First-principles data

crystal & case & theory & remark & per-cell infrared absorption intensity for light polarized normal to the surface [km/mol] \\
\hline
α-cristobalite SiO2(101) with 4.9 single silanols per nm² & band of the O-H stretch of hydrogen-bonded OH bonded to Si (the lower in wavenumber of 2 such; one mode per cell) at the reacting site after the step Ru(chd)(CO)3 → Ru(chd)(CO)2* + CO (chd = 1,3-cyclohexadiene), 1.6 nm² cell & r2SCAN+rVV10 & not checked against measurements; the product may have lower forms & 150 \\